Crystal  Case  Theory  Remark  Result
pristine Cu(111)  ordered monolayer of the alcohol C12H26O (R-OH → RO* + ½ H2, R = dodecyl), Γ = 4.55 molecules nm⁻², 1/cell  BEEF-vdW on rev-vdW-DF2 geometries  this kind of calculation missed its lab check; such changes were mostly too negative  change in work function on coating -1.49 eV
amorphous In-Ga-Zn-O (In:Ga:Zn = 5:1:3)  In atom (bonded to 5 O and 1 H; to 5 O without the defect; 1.89 Å from the defect) at an O vacancy holding two H (charge 0; as two H on metals; the missing O was bonded to 3 In and 1 Zn; nearest metals In at 2.0 Å, In at 2.5 Å, Zn at 2.5 Å, In at 2.7 Å and In at 2.8 Å)  LAK on r²SCAN geometries  such values missed their lab check, which had only other elements; a learned potential made the glass; includes a lasting rearrangement of the glass  quadrupole coupling C_Q of ¹¹⁵In 190 MHz
clean p(2×2)-reconstructed Ge(100) surface with buckled dimers  removal of one surface atom as Ge(g), A = 1.28 nm² per surface cell  HSE06//r²SCAN+rVV10  not checked against measurements; an upper bound  removal energy (at the easiest site found, with any ligands taken from the surface) 4.93 eV
4H-CSi  Cr_C, Cr_C at the k site of the 4H polytype, relaxed off-site to a vacancy-interstitial-like geometry, q = +1, 3 unpaired electrons, 1×10²⁰ defects cm⁻³, without phonon-carrier scattering, isotropic average  PBEsol (partly with r²SCAN force constants) + T-matrix and Boltzmann transport  the same calculation in r2SCAN missed its lab check on dopants that give free carriers; the defect's scattering is probably a little low; leaves out scattering by the defect's spin or reorientation; from a small supercell, whose images affect the defect strongly  lattice thermal conductivity at 200 K 209 W/(m K); lattice thermal conductivity at 400 K 102 W/(m K); lattice thermal conductivity at 600 K 73.1 W/(m K)
amorphous InGaZnO4 (cooled at 3 K/ps)  In atom (bonded to 5 O; to 6 O without the defect; 3.67 Å from the defect) at an O vacancy holding one H (charge -1; as H on metal; the missing O was bonded to 1 Ga and 2 Zn; nearest metals Ga at 1.8 Å, Zn at 2.0 Å, Zn at 2.7 Å, Ga at 3.0 Å and Ga at 3.3 Å)  LAK on r²SCAN geometries  such values missed their lab check, which had only other elements; a learned potential made the glass; metals trap two of the electrons, and in HSE06 such forms are almost never as stable as charge +1; includes a lasting rearrangement of the glass  quadrupole coupling C_Q of ¹¹⁵In -237 MHz
the 180° domain wall on (11-20) in wurtzite ZnS  the armchair inversion boundary, at +4% biaxial strain across the polar axis  LDA on r²SCAN+rVV10 geometries  not checked against measurements  wall energy 146.1 mJ/m²; barrier for the whole wall to move one step 116.1 mJ/m²
beta-N4Si3  O_i–C_Si, charge -1, spin 1/2, about C1 symmetry, nucleus: C with 1 O at 1.22 Å and 2 N at 1.42 to 1.43 Å, part of the defect, 3.2 Å from the atom with the most spin  HSE06  this charge is never the stable one  principal ¹³C hyperfine value (smallest in size) -0.58 MHz; principal ¹³C hyperfine value (middle in size) -0.67 MHz; principal ¹³C hyperfine value (largest in size) 0.69 MHz; core-polarization part of the isotropic ¹³C hyperfine coupling 0.03 MHz
sapphire (Al2O3)  N_O–C_Al, charge -1, spin 1/2, about C1 symmetry, nucleus: Al with 6 O at 1.75 to 2.12 Å, 3.15 Å from the atom with the most spin  DD-PBE0 on HSE06 geometries  this charge is never the stable one  quadrupole coupling eQVzz/h of ²⁷Al -8.27 MHz; net spin on the atom (in its Voronoi cell) 0.007 electrons